{"formula": "Ge8SSe6Te", "sg": "P1, #1", "xc": "LDA", "calculated E_gap (HOMO-LUMO) [eV]": 0.134}
{"formula": "ramsdellite TiO2", "case": "Rh(Ti) defect, on 1 of 8 sublattice sites", "xc": "HSE06", "calculated E_gap (HOMO-LUMO) [eV]": 1.835, "total magnetization of the cell [Bohr magnetons]": 1, "maximum atom-resolved spin moment [Bohr magnetons]": 0.618}
{"formula": "Bi3SbS2Te4", "sg": "P1, #1", "case": "H(i) (q = 0) defect, 30 atoms/cell", "xc": "HSE06+D3(BJ)", "calculated E_gap (HOMO-LUMO) [eV]": 0.000}
{"formula": "TiSn3S5Se3", "sg": "Pm", "case": "Zr substituting for Ti, 1 in 4", "xc": "r2SCAN+rVV10", "calculated E_gap (HOMO-LUMO) [eV]": 0.056}
{"formula": "Ga3AlPAs3", "sg": "Pc, #7", "xc": "TM", "remark": "doubtful: the k-points may have missed a band edge, or a crossing of bands", "calculated E_gap (HOMO-LUMO) [eV]": 0.034}
{"formula": "SnGe3Si6", "sg": "I-4m2, #119", "case": "Ga(Si) defect (next to 2 Ge and 2 Si), on 1 of 30 sublattice sites", "xc": "LDA", "calculated E_gap (HOMO-LUMO) [eV]": 0.000, "calculated largest energy gap near the Fermi level [eV]": 0.213}
{"formula": "InN", "sg": "F-43m", "case": "Er substituting for In, 1 in 16", "xc": "PBEsol", "calculated E_gap (HOMO-LUMO) [eV]": 0.000}
{"formula": "Ag4Hg3Sn2Se9", "sg": "P1", "case": "Cu substituting for Hg (site 1 of 3), 1 in 6", "xc": "SOGGA", "calculated E_gap (HOMO-LUMO) [eV]": 0.000}
{"formula": "In3Ga3As4Sb2", "sg": "Pm, #6", "case": "V(As) (q = 0) defect (site 3 of 4), 24 atoms/cell", "xc": "HSE06", "calculated E_gap (HOMO-LUMO) [eV]": 0.000}
{"formula": "Sr4SSe3", "sg": "P2/c, #13", "case": "V(Sr) (q = 0) defect (next to 2 S and 4 Se), 32 atoms/cell", "xc": "DD-PBE0", "calculated E_gap (HOMO-LUMO) [eV]": 0.000}
{"formula": "barium nickel oxide Ba3NiO4", "sg": "R-3c, #167", "case": "H(O) defect (next to 1 Ni), on 1 of 16 sublattice sites", "xc": "PBEsol", "calculated E_gap (HOMO-LUMO) [eV]": 0.196}
{"formula": "Mo2S3Se", "sg": "R3m", "case": "neutral Mo vacancy (site 2 of 4), 36-atom cell", "xc": "GFN1-xTB (tight binding)", "remark": "doubtful: it relaxed to a cell whose proportions differ from the given one's by over 8%", "calculated E_gap (HOMO-LUMO) [eV]": 0.000}
{"formula": "InAl3PAs3", "sg": "P3m1, #156", "case": "N(P) defect (next to 3 Al and 1 In), on 1 of 6 sublattice sites", "xc": "LDA", "calculated E_gap (HOMO-LUMO) [eV]": 0.084}
{"formula": "TlCr5Se8", "sg": "P-1", "case": "Ti substituting for Cr (site 1 of 3), 1 in 10", "xc": "HSE06", "calculated E_gap (HOMO-LUMO) [eV]": 0.826, "total magnetization of the cell [Bohr magnetons]": 28, "maximum atom-resolved spin moment [Bohr magnetons]": 3.212}
{"formula": "magnesium lead fluoride MgPbF6", "sg": "R-3, #148", "xc": "HSE06", "calculated E_gap (HOMO-LUMO) [eV]": 5.442}
{"formula": "Cd7ZnSe5Te3", "sg": "P3m1, #156", "case": "V(Te) (q = 0) defect (site 3 of 3), 48 atoms/cell", "xc": "PBEsol", "calculated E_gap (HOMO-LUMO) [eV]": 0.169}
{"formula": "Sn5Ge5Si2", "sg": "P3m1, #156", "case": "As(Ge) defect (site 1 of 5), on 1 of 15 sublattice sites", "xc": "HSE06", "calculated E_gap (HOMO-LUMO) [eV]": 0.000}
{"formula": "ZnMoO4", "sg": "P2/c", "case": "As substituting for Zn, 1 in 4", "xc": "r2SCAN+D3(BJ)", "calculated E_gap (HOMO-LUMO) [eV]": 0.375}
{"formula": "Cd6S4SeTe", "sg": "P3m1, #156", "case": "Ga(Cd) defect (site 5 of 6), on 1 of 18 sublattice sites", "xc": "LDA", "calculated E_gap (HOMO-LUMO) [eV]": 0.000}
{"formula": "spinel CdCr2S4", "sg": "Fd-3m, #227", "case": "P(S) defect, 12.5% P doping", "xc": "vdW-DF-cx", "calculated E_gap (HOMO-LUMO) [eV]": 0.000}
{"formula": "wurtzite InAs", "sg": "P6_3mc, #186", "case": "Cu(In) defect, on 1 of 18 sublattice sites", "xc": "r²SCAN", "calculated E_gap (HOMO-LUMO) [eV]": 0.000}
{"formula": "γ-TaNO", "case": "Ir(Ta) defect (next to 3 N and 3 O), on 1 of 12 sublattice sites", "xc": "r²SCAN", "calculated E_gap (HOMO-LUMO) [eV]": 0.642}
{"formula": "Ni2GeO4", "sg": "Fd-3m, #227", "case": "Br(O) defect, on 1 of 16 sublattice sites", "xc": "PBEsol", "calculated E_gap (HOMO-LUMO) [eV]": 0.000}
{"formula": "RuCd2C6N6", "sg": "P-31m", "case": "Se substituting for N, 1 in 18", "xc": "evGW@r2SCAN", "calculated E_gap (HOMO-LUMO) [eV]": 2.467}
{"formula": "MgCoCrS4", "sg": "Imma", "case": "Nb substituting for Cr, 1 in 4", "xc": "sX-LDA", "calculated E_gap (HOMO-LUMO) [eV]": 0.000, "total magnetization of the cell [Bohr magnetons]": 11, "maximum atom-resolved spin moment [Bohr magnetons]": 3.528}
{"formula": "Al6P2AsSb3", "sg": "P3m1, #156", "case": "Sn(Sb) defect (site 1 of 3), on 1 of 12 sublattice sites", "xc": "SOGGA", "remark": "doubtful: the moment doesn't fit the electron count, so bands are partly filled on this k-mesh", "calculated E_gap (HOMO-LUMO) [eV]": 0.000}
{"formula": "hexagonal WSi2", "sg": "P6222", "case": "Bi substituting for Si, 1 in 18", "xc": "TM", "calculated E_gap (HOMO-LUMO) [eV]": 0.000}
{"formula": "Hg5S3Se2", "sg": "C2", "case": "Cl substituting for S (site 2 of 2), 16.7% Cl", "xc": "HSE06", "calculated E_gap (HOMO-LUMO) [eV]": 0.000}
{"formula": "MgMnC2O6", "sg": "R-3", "case": "N substituting for O, 1 in 18", "xc": "B3LYP", "calculated E_gap (HOMO-LUMO) [eV]": 2.433, "total magnetization of the cell [Bohr magnetons]": 14, "maximum atom-resolved spin moment [Bohr magnetons]": 4.589}
{"formula": "Sb2STe2", "sg": "Cm, #8", "case": "Se(S) defect (3-fold site), on 1 of 6 sublattice sites", "xc": "HSE06+D3(BJ)", "remark": "doubtful: the cell isn't fully relaxed", "calculated E_gap (HOMO-LUMO) [eV]": 0.167}
{"formula": "FeSi-type RuSi", "case": "Ca(Ru) defect, on 1 of 16 sublattice sites", "xc": "SCAN+rVV10", "calculated E_gap (HOMO-LUMO) [eV]": 0.099}
{"formula": "Cd2Sn2As3Sb", "sg": "C2, #5", "xc": "HSE06", "calculated E_gap (HOMO-LUMO) [eV]": 0.132}